Q: What does DFT-r2SCAN give for the (11-20) face of Y2PTe in P63/mmc, #194 (8.1 Å film)?
A: The nearest-neighbor distance averaged over all atoms is 2.798 Å, the extent of the slab's atomic coordinates along the surface normal is 6.718 Å and the min. internuclear distance is 2.699 Å.

Q: What does DFT-r2SCAN give for the (11-20) face of TiNb2N3 in P-6m2, #187 (4.4 Å film)?
A: The nearest-neighbor distance averaged over all atoms is 2.057 Å, the extent of the slab's atomic coordinates along the surface normal is 2.778 Å and the min. internuclear distance is 1.969 Å.

Task: estimate the DFT-PBEsol result for a (110) film of Ba3Ag5 (about 9 Å thick, with Ca for the outermost Ba).
Answer: nearest-neighbor distance averaged over all atoms 2.893 Å, geometric thickness (center to center of the outermost atoms) 6.777 Å and shortest interatomic distance between a substituted site and the remainder of the film 2.940 Å

Task: estimate the DFT-r2SCAN result for the (100) face of RuWO5 in Pmma, #51 (3.8 Å film).
Answer: nearest-neighbor distance averaged over all atoms 1.834 Å, extent of the slab's atomic coordinates along the surface normal 2.461 Å and min. internuclear distance 1.746 Å

Task: estimate the DFT-PBEsol result for a (10-10) surface slab of GaF3 (about 7 Å thick, with Cl for the outermost F).
Answer: nearest-neighbor distance averaged over all atoms 1.854 Å, geometric thickness (center to center of the outermost atoms) 9.075 Å and shortest interatomic distance between a substituted site and the remainder of the film 2.073 Å

Task: estimate the DFT-HSE06 result for the (010) surface of ScIn2N3 in Immm (4.6 Å film).
Answer: nearest-neighbor distance averaged over all atoms 2.245 Å, extent of the slab's atomic coordinates along the surface normal 2.343 Å and min. internuclear distance 2.181 Å

Q: What does DFT-HSE06 give for the (001) surface of VTaO4 in P21/c (5.0 Å film)?
A: The nearest-neighbor distance averaged over all atoms is 1.875 Å, the extent of the slab's atomic coordinates along the surface normal is 4.132 Å and the min. internuclear distance is 1.836 Å.

Q: What does rVV10 give for a two-dimensional structure of PuBr3 in Cmcm, #63 (1 layer)?
A: The nearest-neighbor distance averaged over all atoms is 2.977 Å, the geometric thickness (center to center of the outermost atoms) is 4.559 Å, the unit cell dimension a is 4.040 Å and the b-axis length is 9.225 Å.

Task: estimate the DFT-r2SCAN result for the (100) face of HfMoO4 in Cmmm, #65 (13.4 Å film).
Answer: nearest-neighbor distance averaged over all atoms 1.980 Å, extent of the slab's atomic coordinates along the surface normal 12.83 Å and min. internuclear distance 1.887 Å

Task: estimate the DFT-r2SCAN result for the (001) face of CaPd4Ge2 in P42/mnm, #136 (3.9 Å film).
Answer: nearest-neighbor distance averaged over all atoms 2.516 Å, extent of the slab's atomic coordinates along the surface normal 2.203 Å and min. internuclear distance 2.431 Å

Task: estimate the DFT-r2SCAN result for a two-dimensional structure of W2ReMoS6Se2.
Answer: nearest-neighbor distance averaged over all atoms 2.413 Å, geometric thickness (center to center of the outermost atoms) 3.285 Å, unit cell dimension a 6.401 Å, b-axis length 11.19 Å, average nearest-neighbor distance around Mo (CN = 6) 2.445 Å and average nearest-neighbor distance around Re (CN = 6) 2.437 Å

Q: What does DFT-HSE06 give for the (100) face of Ga2BN2P in Imm2, #44 (6.4 Å film)?
A: The nearest-neighbor distance averaged over all atoms is 1.720 Å, the extent of the slab's atomic coordinates along the surface normal is 5.756 Å and the min. internuclear distance is 1.437 Å.